1. Y6N5F(010) slab (C2/m), film 15.5 angstroms in thickness: AM05 calculated Eg 0.00 eV
2. In3Te2 (R-3m), (11-20) surface, 6.5 Å film: HISS calculated Eg 0.00 eV
3. ordered Sn0.5Ge0.5Te(100) slab (Fdd2), film 15.1 angstroms in thickness: r2SCAN meta-GGA E_vac − E_CBM 4.22 eV
4. Mo2ReS5Te (Cm), Sb substituting for Te, 1 in 4: HSE06+D3(BJ) DOS near EF (about ±0.4 eV) 0.150 states/eV per atom
5. Mn2FeNi (I-4m2), Co incorporated on the Mn sublattice (site 1 of 2), 1-in-16 replacement: r2SCAN meta-GGA DOS near EF (about ±0.4 eV) 0.802 states/eV per atom, spin polarisation of the electronic states near the Fermi level -56.50 %
6. Eu2H3Br (P-3m1): r²SCANh largest local spin magnetic moment μ_spin 6.602 Bohr magnetons
7. Ge5Si (P21/m), (001) surface, 9.7 Å film, hydrogen-capped: r²SCAN+SOC excess energy per unit surface area vs. the bulk and free H2 molecules 0.204 J/m²
8. ordered Sn0.25Si0.25Ge0.5(110) slab (Imm2), H-terminated 3.9 Å slab: DFT (PBEsol) calculated Eg 2.83 eV
9. Co2PtTe6(11-20) slab (P-31m), film 6.7 angstroms in thickness: PBEsol+DMFT max. long-lived d moment (PM state) 0.296 Bohr magnetons, largest unscreened (instantaneous) d-shell local moment 1.416 Bohr magnetons, ratio of the quasiparticle effective mass to the band mass 1.268
10. MgV2Pd9 (P4/mmm): DFT (PBEsol) DOS near EF (about ±0.4 eV) 0.891 states/eV per atom, spin polarisation of the electronic states near the Fermi level 20.54 %, largest local spin magnetic moment μ_spin 0.313 Bohr magnetons
11. Bi2Sb2S3Se3, Sn incorporated on the Sb sublattice (6-fold site) in a sheet, 1-in-12 replacement: r2SCAN meta-GGA (remark: doubtful) E_vac − E_CBM 4.70 eV
12. Pd3NiSe6 (R3), neutral Pd vacancy (site 3 of 3), 30-site supercell, all Δμ = 0 relative to the elemental phases: optB88-vdW (remark: doubtful: it includes the strain energy of another functional's geometry) energy of formation 1.06 eV